1. metathesis reaction WOF₄ + Si₂H₆ → WH(O)F₃ + SiH₃SiH₂F in the gas phase: ωB97M-V//ωB97X-D3(BJ) (ωB97X-V for some structures) transmission coefficient κ (Eckart tunneling, highest TS, 100 °C) 1, transmission coefficient κ (Eckart tunneling, highest TS, 200 °C) 1, transmission coefficient κ (Eckart tunneling, highest TS, 300 °C) 1, transmission coefficient κ (Eckart tunneling, highest TS, 400 °C) 1
2. F on O's site in amorphous In-Zn oxide (In:Zn = 1:3), at an O site originally bonded to Zn at 1.97 Å, Zn at 1.99 Å, Zn at 2.06 Å, In at 2.22 Å: HISS (remark: a learned potential made the glass; not checked against measurements; one site in one model) (1+/1-) charge transition level below the CBM -1.62 eV